[PBEsol] tetragonal AlPd6Y [P4/mmm]: near-Fermi-level density of states (DOS, window half-width ≈ 0.2 eV) = 0.720 states/eV per atom, Voigt–Reuss–Hill shear modulus = 55.35 GPa, VRH-averaged elastic modulus E = 149.3 GPa, elastic stiffness c11 = 204.0 GPa, elastic stiffness c12 = 138.2 GPa, elastic stiffness c13 = 146.2 GPa
[HSE06+D3(BJ)] trigonal Pt2ZrS2Se4 [P3m1], +1.5% shear strain between [11-20] and [1-100]: near-Fermi-level density of states (DOS, window half-width ≈ 0.2 eV) = 0.102 states/eV per atom, strain energy per atom = 0.923 meV atom⁻¹, shear stress = 0.991 GPa